DFT results

LaYRuCu (F-43m), (110) surface, 12.2 Å film; WC; WF 2.43 eV
Zr2TaSnSe8, neutral antisite Sn on the Se sublattice (SnSe) (site 7 of 8) in a sheet, 36-atom cell; HSE06 hybrid DFT (remark: doubtful); WF 4.97 eV
tetragonal SrMgZnGa2 (100) surface (I-4m2), 8.7 Å film; HSE12s; WF 3.45 eV
rhombohedral Pt6Zn8Al (10-11) surface (R-3), 11.7 Å film; r2SCAN meta-GGA; WF 4.58 eV
cubic MnIr3 (111) surface (Pm-3m), 4.4 Å film; BEEF-vdW; WF 5.13 eV
tetragonal LaCu2GaSn (100) surface (P4/nmm), 4.4 Å film; GGA-PBEsol (remark: doubtful: the cells may differ in a second way, such as a distortion that only some of them made, so their differences needn't come from the stated change); WF 4.12 eV
trigonal HfZrNb2N4 (11-20) surface (P3m1), 7.6 Å film; r2SCAN+D3(BJ)-ATM; WF 3.90 eV
orthorhombic Au2In (100) surface (Cmc2_1), 8.8 Å film; GGA-PBEsol (remark: doubtful: the cells may differ in a second way, such as a distortion that only some of them made, so their differences needn't come from the stated change); WF 4.43 eV
orthorhombic Pd2Ge3 (100) surface (Pnma), 8.4 Å film; rev-vdW-DF2; WF 4.93 eV
LiCo6Ge6 (P6/mmm), (10-11) surface, 7.5 Å film; GGA-PBEsol; WF 4.94 eV
tetragonal VW (110) surface (P4/nmm), 8.7 Å film; HSE06 hybrid DFT; WF 5.01 eV
eta-Mn3N2 (I4/mmm), (101) surface, 10.9 Å film; GGA-PBEsol (remark: not the ground state; doubtful); WF 4.33 eV
MoRhP (Pnma), (010) surface, 7.8 Å film; HSE06 hybrid DFT; WF 4.75 eV
orthorhombic Sb4Se3Te3 (010) surface (Immm), 12.1 Å film; TM; WF 4.19 eV
tetragonal VMo4Si3 (101) surface (I4/mcm), 10.7 Å film; r2SCAN+SOC; WF 4.34 eV
rhombohedral TaNb6Co6 (10-11) surface (R-3m), 8.4 Å film; HSE06 hybrid DFT; WF 4.13 eV
TiV2, (10-10)-oriented film, about 13 Å thick, with Zn for the outermost V; GGA-PBEsol; WF 4.13 eV
rhombohedral AuSn2Sb (11-20) surface (R3m), 4.1 Å film; r2SCAN meta-GGA; WF 4.79 eV
tetragonal YTi2Co3 (110) surface (P4/mmm), 4.2 Å film; BEEF-vdW; WF 3.61 eV
tetragonal Ti3Mo2Pt (110) surface (P4/mmm), 4.4 Å film; HISS; WF 4.40 eV
tetragonal SrRhGa3 (100) surface (I4mm), 10.8 Å film; HSE06 hybrid DFT; WF 3.57 eV
BaAuGa2, (11-20)-oriented film, about 9 Å thick (on the ordered crystal's own axes), with Cd for the outermost Ga; r2SCAN meta-GGA; WF 3.41 eV
hexagonal IrB3 (11-20) surface (P-6m2), 4.4 Å film; HSE06 hybrid DFT; WF 5.36 eV
monoclinic BaCaZn (110) surface (C2/m), 8.5 Å film; r2SCAN meta-GGA; WF 2.24 eV
ZnInGa, (001)-oriented film, about 12 Å thick (on the ordered crystal's own axes), with Cd for the outermost Ga; r2SCAN meta-GGA; WF 3.81 eV
Zr2ZnIn (I4/mmm), (100) surface, 4.3 Å film; r2SCAN+SOC; WF 3.70 eV
TiMo4S8Se2 (Cm), sheet, 2 layers; r2SCAN+D3(BJ) (remark: doubtful); WF 5.78 eV
orthorhombic Zr6NbRh5 (001) surface (Immm), 13.7 Å film; HISS; WF 4.08 eV
MgCuZn2Se4 (I-42m), (100) surface, 14.0 Å film; DFT-LDA (remark: doubtful); WF 5.30 eV
monoclinic Pt2AuAg8 (001) surface (C2/m), 12.2 Å film; HSE06 hybrid DFT; WF 4.36 eV
hexagonal RhSn (11-20) surface (P6_3/mmc), 7.8 Å film; MS-B86bl; WF 4.27 eV
Cs2NaScH6, (110)-oriented film, about 9 Å thick, with I for the outermost H; GGA-PBEsol; WF 3.11 eV